Computed values

r2SCAN+U predicts that rhombohedral KRa2Ni2F9 (R3m, No. 160) has a minimum nickel–fluorine bond distance d_min of 1.95 Å, a minimum radium–fluorine bond distance d_min of 2.74 Å and a minimum potassium–fluorine bond distance d_min of 2.82 Å.

r²SCAN gives tetragonal Sr2Cu4AlGe3 (P-4m2, No. 115) a R at λ = 450 nm of 33 %, a R at λ = 550 nm of 57 %, a R at λ = 633 nm of 58 % and a R at λ = 650 nm of 62 %.

r2SCAN+rVV10 shifted to the HSE06 gap gives monoclinic C9H13Cl2NO2 (P2_1, No. 4) a static refractive index n(0) of 1.67, an electronic dielectric constant of 2.79, an optical constant n at 589 nm of 1.69, a birefringence Δn at long wavelengths of 0.035, a birefringence Δn at 589 nm of 0.037 and an Abbe number V_d of 45.

r²SCAN gives monoclinic Ag2Cr2SiS6 (C2/m, No. 12) a volume of 19.9 A^3/atom.